[a search for hops corrected in HSE06 (with a learned potential, which alone relaxed some or all structures)] monoclinic V5Ta5Rb6O28 (Cm), ion: Cu, by: interstitial, directions: 1: copper interstitial migration energy along the most favorable pathway (HSE06) = 3.21 eV
[a search for hops corrected in HSE06 (with a learned potential, which alone relaxed some or all structures)] rhombohedral RhBiO3 (R3c), ion: Cu, by: interstitial, directions: 1: copper interstitial migration energy along the most favorable pathway (HSE06) = 0.99 eV
[HSE06 (on a learned potential's structures, which DFT didn't relax again where its forces were small, with any size correction from that potential's own relaxations, and in HSE06's lattice)] trigonal Y2Ca9O12 (P-3m1), ion: Cu, by: interstitial, directions: 1 (remark: here with no correction for the supercell's size): copper interstitial migration energy along the most favorable pathway (HSE06) = 3.30 eV
[HSE06 (on a learned potential's structures, which DFT didn't relax again where its forces were small, with any size correction from that potential's own relaxations, and in HSE06's lattice)] ilmenite-type MnGeO3 (R-3), ion: Cu, by: interstitial, directions: 1: copper interstitial migration energy along the most favorable pathway (HSE06) = 0.91 eV